DFT results

According to r²SCAN ΔSCF on r²SCAN+rVV10 geometries, a surface Ir atom (bonded to 9 Ir, and to Hf of the adsorbate; level with the adsorbate-free surface's top heavy atom) beside intact adsorbed HfI4 on bare Ir(111) (coverage 0.98 per nm²) (remark: its lab check passed, but had no case like this; partly dissociated, with a bond stretched by over 18%; at best metastable, as a reacted form is lower) has a core-level Ir 4f7/2 binding energy (from the Fermi level, calibrated to one measured line) of 60.51 eV, a core-level Ir 4f7/2 binding-energy shift (relative to the substrate's own line) of -0.29 eV, an initial-state part of the Ir 4f7/2 shift (relative to the substrate's own line) of -0.50 eV and a final-state (screening) part of the Ir 4f7/2 shift (relative to the substrate's own line) of 0.21 eV.